compound  system  theory  remark  E_seg relative to a substitutional site in bulk NiSi (negative if bound) [eV]
sulfur substituted for nickel at the (110) twin boundary in MnP-structured NiSi  Ni substitutional site, 2.9 Å off the boundary plane, 1 solute/0.68 nm²  DFT (r2SCAN)  not checked against measurements  -0.59